Calculated properties

Calculations on Al5PAs2Sb2 (R3m) with PET-MAD-S 1.6 (machine-learned potential) yield an enthalpy of formation of -0.4 eV atom⁻¹.
With PBE, we obtain for TaCu (Cmmm) (on the lattice of TaAg) an average nearest-neighbor distance ⟨d_NN⟩ of 2.760 Å and a ⟨d_NN⟩ (Cu site, 14-fold coordination) of 3.046 Å.